DFT results

According to DD-PBE0 on HSE06 geometries, substitutional Y on the Zr site in ZrSiO$_{4}$ (space group I4$_{1}$/amd, tetragonal) (charge +1, spin 1, about C1 symmetry, nucleus: Zr with 8 O at 2.06 to 2.31 Å, 7.08 Å from the atom with the most spin) has a ⁹¹Zr quadrupole coupling constant C$_{Q}$ of -22.3 MHz and a N↑ − N↓ in the atom's Voronoi cell of -0.014 electrons.
According to HSE06 hybrid DFT, Ga on Zr's site next to a vacancy of O in monoclinic ZrO2 (space group P21/c) (charge +2, spin 1/2, on the O site with 3 Zr at a mean 2.09 Å, about C1 symmetry, nucleus: Zr with 7 O at 2.04 to 2.30 Å, 4.47 Å from the atom with the most spin) has a ⁹¹Zr quadrupole coupling constant C$_{Q}$ of -25.1 MHz, a quadrupolar asymmetry parameter η$_{Q}$ of 0.38 and a N↑ − N↓ in the atom's Voronoi cell of 0.001 electrons.
According to DD-PBE0 on HSE06 geometries, substitutional Co on the Hf site in HfZrO$_{4}$ (space group Pc, monoclinic) (polar orthorhombic phase, Hf and Zr in alternate (001) planes, charge -1, spin 2, about C1 symmetry, nucleus: Zr with 7 O at 2.00 to 2.29 Å, 3.54 Å from the atom with the most spin) (remark: not checked against measurements; the sign means little, as η is near 1) has a ⁹¹Zr quadrupole coupling constant C$_{Q}$ of -23.4 MHz.
According to PBEsol on HSE06 geometries, Zr on Hf's site next to interstitial O in monoclinic HfO2 (space group P21/c) (charge +1, spin 1/2, about C1 symmetry, nucleus: Zr with 8 O at 2.10 to 2.29 Å, part of the defect, 2.18 Å from the atom with the most spin) (remark: this charge is never the stable one; the sign means little, as η is near 1) has a ⁹¹Zr quadrupole coupling constant C$_{Q}$ of 33.4 MHz.